DFT results

| crystal | case | method | remark | result |
|---|---|---|---|---|
| gas-phase reaction Rh(allyl)(C2H4)2 + H2 → RhH(C2H4)2 + propene | - | ωB97M(2)//PBE0-D3(BJ) | not checked against measurements; the saddle lies below the separated products; oxidative addition wasn't searched | one-step enthalpic barrier at 298 K, measured from the isolated reactants 43.3 kJ mol⁻¹ |
| PtCl(CO)2 + SiH3Cl abstraction channel of the gas-phase PtCl2(CO)2 + SiH3 reaction | - | ωB97M-V//ωB97X-D3(BJ) | this method missed its lab check on activation energies; strong spin-orbit coupling is left out | enthalpic barrier at 298 K from infinitely separated reactants along the doublet reaction path -65.1 kJ mol⁻¹ |
| gas-phase formation of Ta(CH3O)Cl4 and HCl from TaCl5 and CH3OH by protonolysis | - | CCSD(T)//ωB97X-D3(BJ) | the same calculation in ωB97M-V missed its lab check on activation energies; its basis overbinds saddles with such heavy atoms, so the barrier is probably too low | Δ‡H at 298 K (singlet PES, referenced to separated reactants) -15.8 kJ mol⁻¹ |
| gas-phase reaction GaH2(NEt2) → GaH2(NHEt) + C2H4 | - | r2SCAN-D4//ωB97M-V | not checked against measurements | Δ‡H at 298 K (one step) 287.0 kJ mol⁻¹ |
| gas-phase reaction MoI4 + H2 → MoHI3 + HI | - | ωB97M(2)//PBE0-D3(BJ) | not checked against measurements; oxidative addition wasn't searched | one-step enthalpic barrier at 298 K, measured from the isolated reactants 136.1 kJ mol⁻¹ |
| gas-phase ligand exchange between WCl6 and SiH2Cl2 to form WHCl5 and SiHCl3 | - | ωB97M-V//ωB97X-D3(BJ) | not checked against measurements | Δ‡H at 298 K (singlet PES, referenced to separated reactants) 83.2 kJ mol⁻¹ |
| formation of NiH(tmeda)Cl and SiHCl3 from Ni(tmeda)Cl2 and SiH2Cl2 by gas-phase ligand exchange | tmeda: tetramethylethylenediamine | PW6B95-D3(BJ)//ωB97X-D3(BJ) | not checked against measurements; the saddle lies below the separated products | enthalpy barrier at 298 K with respect to the free reactants on the triplet potential energy surface 27.4 kJ mol⁻¹ |
| gas-phase formation of Hf(HCOO)Cl3 and HCl from HfCl4 and HCOOH by protonolysis | - | PW6B95-D3(BJ)//ωB97X-D3(BJ) | the same calculation in ωB97M-V missed its lab check on activation energies | Δ‡H at 298 K (singlet PES, referenced to separated reactants) 7.7 kJ mol⁻¹ |